The reaction Ru(tmm)(CO)3 → Ru(tmm)(CO)2* + CO* (Ru(tmm)(CO)3 = tricarbonyl(trimethylenemethane)ruthenium) at a full inhibitor layer of 1,2,4-triazole (bound by triazole → C2H2N3* + ½ H2; 5.6 per nm²) on clean (100) surface of TiN (simulation cell cross-section 1.78 nm²) was studied in rev-vdW-DF2//r2SCAN+rVV10 (remark: not checked against measurements; from a constrained structure, not a true saddle), where its transition-state energy relative to the separated reactants equals 3.83 eV, its activation barrier relative to the adsorbed state equals 4.37 eV and its change in transition-state energy due to the inhibitor (inhibited − uninhibited, most favorable site on each) equals 4.12 eV.
The reaction MoO2Cl2 → MoO2Cl* + Cl* at a full inhibitor layer of trimethoxy(propyl)silane (bound by Si(nPr)(OMe)3 → SiC6H15O3* + ½ H2; 1.8 per nm²), less one molecule per cell, on clean Pt(111) (simulation cell cross-section 1.67 nm²) was studied in rev-vdW-DF2//r2SCAN+rVV10 (remark: not checked against measurements; an unconfirmed saddle), where its transition-state energy relative to the separated reactants equals -1.71 eV and its change in transition-state energy due to the inhibitor (inhibited − uninhibited, most favorable site on each) equals -0.62 eV.
The reaction [C5H7O2]* + HfCl4 → Cl* + [C5H7O2]HfCl3* at a full inhibitor layer of acetylacetone (enol) (bound by Hacac + OH* → C5H7O2* + H2O; 3.1 per nm²), less one molecule per cell, on a-Ta₂O₅ slab with 4.7 surface OH per nm² (simulation cell cross-section 1.27 nm²) was studied in r2SCAN+rVV10 (remark: not checked against measurements; a higher saddle may lie on the way; from a constrained structure, not a true saddle; one patch of a glass that a learned potential made; the slab has a lower form), where its transition-state energy relative to the separated reactants equals -0.95 eV and its activation barrier relative to the adsorbed state equals 1.63 eV.
The reaction O-H* + SiH3(nBu) → O-SiH2(nBu)* + H2 (SiH3(nBu) = butylsilane) on a-Al₂O₃ slab with 7.2 surface OH per nm² (simulation cell cross-section 1.11 nm²) was studied in HSE06-D3(BJ)//r2SCAN+rVV10 (remark: r2SCAN+rVV10 missed its lab check on barriers; a higher saddle may lie on the way; one patch of a glass that a learned potential made; the slab has a lower form), where its transition-state energy relative to the separated reactants equals -0.01 eV.